First-principles data

HSE12s run on WMo₃N₂ in P-4m2, tetragonal, point defect Nᵢ (q = 0), simulation box of 24 atoms finished: density of states within about 0.4 eV of the Fermi level = 0.408 states/eV per atom
DFT-PBEsol run on PtCu₃ in Pm-3m, cubic, point defect Cd_Cu, 1/24 substitution finished: density of states within about 0.4 eV of the Fermi level = 0.438 states/eV per atom
hybrid DFT (HSE06) run on YCoIn5 in P4/mmm finished: density of states within about 0.4 eV of the Fermi level = 0.304 states/eV per atom
DFT (r2SCAN) run on Ba₂PtZn₃Ga₄ in P-4m2, tetragonal, point defect Al_Pt, 1/4 substitution finished: density of states within about 0.4 eV of the Fermi level = 0.440 states/eV per atom
DFT (LDA) run on Ti3In in Fm-3m, neutral N interstitial, 32-atom cell finished: density of states within about 0.4 eV of the Fermi level = 1.523 states/eV per atom, spin polarisation near the Fermi level = -6.02 %, largest spin moment on one atom = 0.938 μB
BEEF-vdW run on D03 Fe3Ga in Fm-3m, Bi substituting for Ga, 1 in 8 finished: density of states within about 0.4 eV of the Fermi level = 0.949 states/eV per atom, spin polarisation near the Fermi level = -45.72 %, net spin moment of the cell = 52.74 μB, largest spin moment on one atom = 2.500 μB
hybrid DFT (HSE06) run on WIr₂Rh in Amm2, orthorhombic, point defect Au_Ir (site 2 of 3), 1/16 substitution finished: density of states within about 0.4 eV of the Fermi level = 0.477 states/eV per atom
DFT (r2SCAN) run on 6H-BaFeO₃ in P6₃/mmc, hexagonal finished: density of states within about 0.4 eV of the Fermi level = 0.233 states/eV per atom, spin polarisation near the Fermi level = -90.78 %, largest spin moment on one atom = 3.766 μB